full matrix elements in PBEsol, on HSE06's bands run on orthorhombic TlInF6 in Pmn21, carriers: electrons finished: electron mobility calculated with full electron–phonon matrix elements = 49 cm² V⁻¹ s⁻¹
r2SCAN+U run on triclinic Ca2CuWO6 in P-1 finished: crystal density = 6.01 g/cm3, decomposition energy (negative if stable) = 33 meV per atom
r2SCAN+rVV10 run on monoclinic NaAcO2 in P21/c finished: crystal density = 7.54 g/cm3, decomposition energy (negative if stable) = 10 meV per atom, energy of cohesion = 5.49 eV atom⁻¹
GGA-PBEsol run on HfTaSi2AsSe in P4mm finished: bulk elastic modulus = 146 GPa
HSE06 run on K4(O2)F2 in C2/m finished: calculated band gap Eg = 4.01 eV
DD-RSH-CAM with spin-orbit coupling run on orthorhombic Na2BeSe2 in Ibam finished: calculated difference between the lowest direct and fundamental band gaps (E_dir − Eg) in DD-RSH-CAM = 0.00 eV
r2SCAN+rVV10 run on tetragonal Ag2CoSnS4 in I-4, temperature: 300 (remark: without scattering by spins) finished: r2SCAN-BTE phonon thermal conductivity at 300 K, maximised over all directions = 0.93 W/m-K, κL (avg., isotopically pure, 300 K, r2SCAN-BTE) = 0.89 W/m-K, lattice contribution to the thermal conductivity along a at 300 K (Boltzmann transport, r2SCAN functional) = 0.93 W/m-K, lattice thermal cond. κ_latt ∥ b (T = 300 K, r2SCAN, Boltzmann eq.) = 0.93 W/m-K, lattice thermal conductivity along the c axis at 300 K (BTE, r2SCAN) = 0.81 W/m-K
r²SCAN run on Lu2CdO4 in Fd-3m, (100) surface finished: surface energy = 1.21 J m-2
r²SCAN run on Ge3AsP in C2/m, (100) surface finished: ionisation energy = 4.59 eV
r2SCAN+rVV10 run on LiCu3Bi8Te2 in R3m finished: volume = 28.8 A^3/atom
r²SCAN run on rhombohedral CaTi4N5 in R-3m finished: bulk elastic modulus = 249 GPa
HSE06, with r2SCAN's spin-orbit correction run on trigonal CaAs2O6 in P-31m, wavelength: 200, thickness: 2000, diameter: 80, bias: 5, gap: HSE06, bands: semilocal finished: calculated photodiode band gap = 5.71 eV
r²SCAN run on half-Heusler VCoGe finished: net magnetic moment μ = 0.00 μB per atom
r²SCAN run on monoclinic Cr2TiO5 in C2/c (remark: the crystal is unstable) finished: energy liberated by reaction with solid H2O = 0.57 eV per molecule
r2SCAN+rVV10 run on jacutingaite (HgPt2Se3) finished: crystal density = 10.92 g/cm3, decomposition energy (negative if stable) = -54 meV per atom, energy of cohesion = 3.94 eV atom⁻¹, electronic DOS g(EF) = 0.11 per eV per atom [measured: density 10.9 g/cm³ (jacutingaite, synthetic)]
HSE06 run on TlNbSe3 in Cmc21 finished: calculated band gap Eg = 0.44 eV